DFT results

| crystal | space group | case | functional | remark | defect formation enthalpy ΔHf [eV] |
|---|---|---|---|---|---|
| Pd₂AgCu₅ | No. 139 | neutral Ag(Cu) (next to 2 Ag, 6 Cu and 4 Pd), 32-atom supercell, referenced to the pure elements | PET-MAD-S 1.6 (machine-learned potential) | - | 0.30 |
| Ba₃NiSb₂O₉ | No. 164 | neutral V(Sb), 30-atom supercell, referenced to the pure elements | GGA-PBEsol | doubtful | 6.94 |
| Sr₃NiAl₃Ge₂ | No. 157 | neutral Alᵢ, 27-atom supercell, referenced to the pure elements | GGA-PBEsol | - | 0.70 |
| InAl7P6As2 | Cm | neutral As-on-Al antisite (site 4 of 7), 32-atom cell, from the pure elements | DFT-LDA | doubtful: it includes the strain energy of another functional's geometry | 2.48 |
| Ga6AlP3As4 | Imm2 | neutral Al-on-P antisite (site 3 of 3), 28-atom cell, from the pure elements | r²SCAN | - | 2.99 |
| CaBiBS4 | P-1 | neutral S vacancy (site 1 of 3), 28-atom cell, from the pure elements | rVV10 | - | 3.15 |
| Ga₇BAs₄Sb₄ | No. 1 | neutral As(Sb) (site 2 of 4), 32-atom supercell, referenced to the pure elements | HSE | doubtful: it includes the strain energy of another functional's geometry | -0.37 |
| RbBe₄As₃ | No. 123 | neutral V(Rb), 32-atom supercell, referenced to the pure elements | OFR2 | doubtful: it includes the strain energy of another functional's geometry | 2.04 |
| Pt₃Ni₅Ge₅Si₃ | No. 8 | neutral Ni(Ge) (site 2 of 4), 32-atom supercell, referenced to the pure elements | MACE-MPA-0 (machine-learned potential) | - | 1.26 |
| RuCl₂Br | No. 9 | neutral V(Cl) (site 1 of 2), 32-atom supercell, referenced to the pure elements | r2SCAN+D3(BJ) | - | 2.76 |
| SrMg₂Rh₂ | No. 127 | neutral Sr(Mg), 30-atom supercell, referenced to the pure elements | SOGGA | doubtful: it includes the strain energy of another functional's geometry | 1.07 |
| YZr₃Al₈ | No. 156 | neutral Zr(Al) (site 1 of 4), 36-atom supercell, referenced to the pure elements | TM | doubtful: it includes the strain energy of another functional's geometry | 1.01 |
| ordered Zr₃In₀.₇₅Ga₀.₂₅ | No. 123 | neutral In(Zr) (site 2 of 5), 32-atom supercell, referenced to the pure elements | HSE | doubtful: it includes the strain energy of another functional's geometry | -0.56 |
| InGa₅PSb₅ | No. 156 | neutral V(Ga) (site 5 of 5), 36-atom supercell, referenced to the pure elements | r2SCAN+rVV10 | doubtful: it includes the strain energy of another functional's geometry | 2.29 |
| H₂ZnSO₅ | No. 15 | neutral V(H), 36-atom supercell, referenced to the pure elements | GGA-PBEsol | - | 3.29 |
| Ti₅TaAl₂C₄ | No. 164 | neutral V(Ta), 48-atom supercell, referenced to the pure elements | HSE | doubtful: it includes the strain energy of another functional's geometry | 6.03 |
| BaHfAs2 | P63/mmc | neutral Ba vacancy, 32-atom cell, from the pure elements | r²SCAN | - | 3.72 |
| Sr₃GeO | No. 74 | neutral Oᵢ, 30-atom supercell, referenced to the pure elements | r²SCAN | - | -3.98 |
| TaMo3S7Te | P3m1 | neutral S vacancy (site 1 of 7), 36-atom cell, from the pure elements | r2SCAN+SOC | doubtful: it includes the strain energy of another functional's geometry | 2.99 |
| Zr₃RhNiAuZn₃ | No. 143 | neutral Au(Zr), 27-atom supercell, referenced to the pure elements | GGA-PBEsol | - | 1.56 |
| ordered MoS₀.₂₅Se₀.₇₅Te | No. 1 | neutral V(Te) (site 2 of 4), 24-atom supercell, referenced to the pure elements | rVV10 | doubtful: it relaxed to a cell whose proportions differ from the given one's by over 8% | 2.14 |
| gallium(III) fluoride (GaF₃) | No. 63 | neutral V(F) (site 2 of 4), supercell of 24 atoms, under gallium-rich conditions | r²SCAN | - | 2.06 |
| Ta₂Fe₃Sn | No. 194 | neutral V(Sn), 36-atom supercell, referenced to the pure elements | HSE | doubtful: it includes the strain energy of another functional's geometry | 2.58 |
| Ta2Co3Au2 | R-3m | neutral Co interstitial, 28-atom cell, from the pure elements | PET-OMat-S (machine-learned potential) | - | 0.28 |